DFT results

compound & system & method & remark & Ga 2p3/2 core-level binding-energy shift relative to Ga bonded to 3 C in gaseous GaEt3 [eV] \\
\hline
hydroxylated β-Ga$_2$O$_3$(010) (5.8 terminal OH/nm², 5.8 bridging OH/nm²) & Ga atom (in C4H10GaO; bonded to O and C, and to 2 O of the surface) of the adsorbed product of the step O-GaEt2* + N2O → O-GaEt(OEt)* + N2 (earlier: GaEt3 binds at O-H and loses Et as C2H6), at a coverage of 0.73/nm² & PBEsol ΔSCF on r²SCAN+rVV10 geometries & not checked against measurements; the product may have lower forms & 0.03 \\